N on O's site next to a vacancy of Sc in cubic Sc2O3 in Ia-3 (charge +4, C1 symmetry, atom: the defect's N, with 3 O and 1 Sc as neighbours) was studied in r2SCAN, where its single-atom (Einstein) wavenumber (stiffest axis, with all other atoms held) equals 1280 cm-1, its single-atom (Einstein) wavenumber (middle axis, with all other atoms held) equals 1149 cm-1 and its single-atom (Einstein) wavenumber (softest axis, with all other atoms held) equals 678 cm-1.
the reaction CH2C(O)O* → CHC(O)O* + H* on Rh(100) was studied in optB88-vdW//rev-vdW-DF2 (remark: the same calculation in rev-vdW-DF2 missed its lab check), where its activation barrier from the adsorbed reactant equals 0.83 eV.
Within LAK on r²SCAN geometries, an O atom (bonded to 3 In at 2.02 to 2.26 Å) in non-crystalline In-Ga oxide of metal composition In:Ga = 3:1 (defect-free, quenched sample 6) (remark: such values missed their lab check; a learned potential made the glass) is found to have a quadrupole coupling C_Q of ¹⁷O of 4.86 MHz.
An O atom (bonded to 2 Ga and 1 Zn; 2.69 Å from the defect) at an O vacancy holding two H (charge 0; as two H on metals; the missing O was bonded to 2 Ga and 2 Zn; nearest metals Ga at 2.2 Å, Ga at 2.4 Å, Zn at 2.5 Å, Zn at 2.6 Å and Ga at 3.6 Å) in amorphous Ga-Zn oxide (Ga:Zn = 2:1) was studied in LAK on r²SCAN geometries (remark: such values missed their lab check; a learned potential made the glass), where its quadrupole coupling C_Q of ¹⁷O equals 5.19 MHz.
Hg at the Mg position in rock salt MgO (charge -1, spin 1/2, about Oh symmetry, nucleus: Mg with 6 O at 2.08 to 2.10 Å, 5.95 Å from the atom with the most spin, mean of 12 alike) was studied in PBEsol on HSE06 geometries, where its quadrupole coupling eQVzz/h of ²⁵Mg equals -0.75 MHz and its net spin on the atom (in its Voronoi cell) equals 0.002 electrons.
Interstitial O neighboring P at the Si position in beta-Si<sub>3</sub>N<sub>4</sub> (net spin 1 μB at charge -2 and 0 μB at charge -3, in a metastable form at charge -3) was studied in DD-r²SCAN (remark: one charge is never the lowest (negative U); one vibration describes it poorly; such barriers missed their lab check, and real ones can be far lower), where its classical capture barrier from the configuration-coordinate curves (electron capture at charge -2) equals 0.46 eV, its Marcus capture barrier (electron capture at charge -2) equals 0.04 eV and its Marcus capture barrier (hole capture at charge -3) equals 1.28 eV.
Within r²SCAN+rVV10, the reaction Ge-Se + HCl → Ge-Cl + H-Se of one molecule with one Ge-Se bond in GeSe<sub>2</sub> glass (mean over 3 typical bonds) (remark: this method missed its lab check on reaction energies; a learned potential made the glass) is found to have a reaction energy (from the free gas and the empty glass, negative if favourable) of 0.35 eV.
Ga at the Al position neighboring Cl at the O position in α-Al<sub>2</sub>O<sub>3</sub> in R-3c, no. 167 (charge +2, spin 1/2, about C1 symmetry, nucleus: Ga with 4 O at 1.80 to 2.11 Å and 1 Cl at 2.33 Å, part of the defect, 2.63 Å from the atom with the most spin) was studied in HSE06 (remark: the isotropic part lacks core polarization), where its isotropic ⁶⁹Ga hyperfine coupling a equals -19.8 MHz and its axial ⁶⁹Ga hyperfine coupling b (A∥ = a + 2b) equals 0.57 MHz.
Within r2SCAN, an In atom (bonded to 6 O; 3.48 Å from the defect) at interstitial H (charge +1; as a hydroxyl; nearest metals Ga at 2.4 Å, Ga at 2.5 Å, Ga at 3.2 Å, Ga at 3.2 Å and In at 3.5 Å) in amorphous In-Ga-Zn-O (In:Ga:Zn = 2:3:1) (remark: not checked against measurements; a learned potential made the glass; includes a lasting rearrangement of the glass; without the cell's charged background, about 0.2 eV higher per unit of positive charge; with the core hole its sign may differ) is found to have an initial-state In 1s binding-energy shift (relative to its element's mean in the defect-free film) of -0.17 eV and an initial-state In 1s binding-energy shift (relative to the same atom without the defect) of 0.08 eV.
Within PBEsol ΔSCF on r²SCAN+rVV10 geometries, a surface S atom (bonded to H, and to 2 O of the adsorbate; 0.9 Å above the adsorbate-free surface's top heavy atom) beside reacted O3 (split into HO2 (with H from the slab, on S) and HOS (with SH from the slab, on Zn)) on zb-ZnS(110) with one H<sub>2</sub>S per outermost Zn, 1/3 dissociated into SH + H (coverage 0.82 per nm²) (remark: its lab check passed, but had no case like this; the surface is metastable, as it has a lower form; other products may be lower; less sure, as electrons probably drifted into a level that the hole pulls down) is found to have a core-level S 2p3/2 binding energy (from the vacuum level of the adsorbate-free surface, calibrated to one measured line) of 171.93 eV and a core-level S 2p3/2 binding-energy shift (relative to the substrate's own line) of 5.46 eV.
gaseous Sn(OH)2 (name: dihydroxotin) was studied in G0W0@ωB97X-D3(BJ)//ωB97X-D3(BJ), where its binding energy of occupied level 1 (counted from the highest, with levels of like energy grouped) equals 9.9 eV.
MoOCl<sub>3</sub> on the (110) surface of molybdenum precovered with 3.6 C<sub>2</sub>H<sub>5</sub> species per nm² (1.12 nm² cell) was studied in optB88-vdW//rev-vdW-DF2 (remark: the same calculation in rev-vdW-DF2 missed its lab check on clean surfaces; it may split as it lands; an adsorbed state may be short-lived), where its change in adsorption energy from the clean surface (positive if weaker) equals 0.75 eV.
HF<sub>2</sub>⁻-mediated Si–O bond scission in aqueous SiF<sub>3</sub>-OHf(OH)<sub>3</sub> (a molecular model of hafnium silicate) (3 further explicit waters, etchant at 1 mol/L, an alternative to the lowest path found, associative path) was studied in ωB97M-V/SMD//B3LYP-D4 (remark: this method missed its lab check; the metal has fewer neighbors than in many solids, so may react far more easily than its film; the metal may hold too few waters; forms with a further bridge, which can be much lower, were left out), where its Gibbs energy barrier at 25 °C (largest rise from the reactants or any minimum reached first) equals 59.3 kJ/mol.
Within PBEsol on r²SCAN geometries, substitutional Cd in Ag in Fm-3m, no. 225 (remark: not checked against measurements) is found to have a solution energy (against bulk Cd) of -0.35 eV.
Within ωB97M-V/SMD//B3LYP-D4, TS2 for H<sub>3</sub>O⁺-promoted hydrolytic cleavage of the Si–O bond of Si(OSiH<sub>3</sub>)F<sub>2</sub>–OSiH<sub>3</sub>, a cluster model of SiO<sub>2</sub>, in water (2 further explicit waters, etchant at 1 mol/L, associative path; at this point: H transfer) is found to have a Si-O Wiberg bond order (bond to the leaving group) of 0.73, an intrinsic atomic orbital charge on the central Si of 2.00 e and an intrinsic atomic orbital charge on the leaving O of -1.02 e.
The V_Ta–F complex in Ta<sub>4</sub>N<sub>5</sub> in I4/m, no. 87 (F next to 2 Ta and 3 N) was studied in r2SCAN (remark: not checked against measurements), where its binding energy of interstitial F to the vacancy (positive if they attract, without zero-point energy) equals 0.99 eV and its binding energy of interstitial F to the vacancy (positive if they attract, with zero-point energy) equals 0.99 eV.
A La vacancy defect neighboring N at the O position in A-La<sub>2</sub>O<sub>3</sub> (charge -3, spin 1/2, on the O site with 6 La at a mean 2.73 Å, about C1 symmetry, nucleus: O with 3 La at 2.28 to 2.31 Å, 3.44 Å from the atom with the most spin, mean of 2 alike) was studied in PBEsol on HSE06 geometries, where its isotropic ¹⁷O hyperfine coupling a equals -1.77 MHz, its axial ¹⁷O hyperfine coupling b (A∥ = a + 2b) equals -2.10 MHz and its net spin on the atom (in its Voronoi cell) equals 0.015 electrons.
Substitutional Os in diamond (C) (charge -1, spin 1/2, about C3v symmetry, nucleus: C with 4 C at 1.51 to 1.55 Å, 3.82 Å from the atom with the most spin, mean of 3 alike) was studied in r²SCAN on HSE06 geometries, where its net spin on the atom (in its Voronoi cell) equals 0.024 electrons.
Within r2SCAN, an O atom (bonded to 1 In and 3 Zn; 3.27 Å from the defect) at an O vacancy with one H 3.5 Å away (charge -1; as H on metal; the missing O was bonded to 1 In and 3 Zn; the metals nearest to the vacant site are Zn at 1.5 Å, Zn at 2.0 Å, Zn at 2.1 Å, In at 2.1 Å and In at 3.5 Å) in non-crystalline In-Zn oxide of metal composition In:Zn = 1:3 (remark: not checked against measurements; a learned potential made the glass; it may ionize in a larger cell; metals trap two of the electrons, and in HSE06 such forms are almost never as stable as charge +1; without the cell's charged background, about 0.2 eV higher per unit of positive charge; with the core hole its sign may differ) is found to have an initial-state O 1s binding-energy shift (relative to its element's mean in the defect-free film) of -0.38 eV and an initial-state O 1s binding-energy shift (relative to the same atom without the defect) of 0.15 eV.
Within PBEsol ΔSCF on r²SCAN+rVV10 geometries, a surface Zr atom (bonded to 6 O and H, and to C of the adsorbate; 1.5 Å below the adsorbate-free surface's top heavy atom) beside intact adsorbed Zr(NEtMe)4 on clean (-111)-oriented monoclinic ZrO<sub>2</sub> surface (coverage 0.75 per nm²) (remark: its lab check passed, but had no case like this; less sure, as electrons probably drifted into a level that the hole pulls down; less sure for a transition metal in a compound) is found to have a core-level Zr 3d5/2 binding-energy shift (relative to the substrate's own line) of -0.12 eV.
Within r²SCAN+rVV10//rev-vdW-DF2, the elementary step Si<sub>2</sub>Cl<sub>6</sub>* → SiCl<sub>2</sub>SiCl<sub>3</sub>* + Cl* on the Co/Si-terminated CoSi(100) surface precovered by 1.3 iPr-amd nm⁻² (1.56 nm² cell, iPr-amd: N,N'-diisopropylacetamidinate) (remark: the same calculation in rev-vdW-DF2 missed its lab check on clean surfaces' barriers; the slab's lower magnetic state isn't used; the clean surface's cell may differ in width) is found to have an energy of the transition state less that on the clean surface, both relative to the gas of 0.26 eV.
Within HSE06, interstitial H neighboring a Sb vacancy defect in zinc blende GaSb in F-43m, no. 216 (in its lowest form at each charge) (remark: a charge isn't stable at this strain; not checked against measurements) is found to have a transition level above the valence band top at -2% biaxial strain in the (001) plane in the most favourable orientation (+2/0) of -0.073 eV.
Within LAK on r²SCAN geometries, a Ga atom (bonded to 4 O at 1.81 to 1.89 Å) in non-crystalline Ga-Zn oxide of metal composition Ga:Zn = 1:2 (defect-free, quenched sample 3) (remark: such values missed their lab check; a learned potential made the glass) is found to have a quadrupole coupling C_Q of ⁷¹Ga of -18.7 MHz.
one H atom on free-standing pristine monolayer 1H-MoS2 was studied in RPBE-D3(0) on r²SCAN+rVV10 geometries (remark: r2SCAN+rVV10 missed the one such barrier measured; partly strain, at r2SCAN+rVV10's lattice constant), where its energy relative to the free atom (at the transition state for passing through) equals 0.25 eV and its energy relative to ½ H2 (at the transition state for passing through) equals 2.53 eV.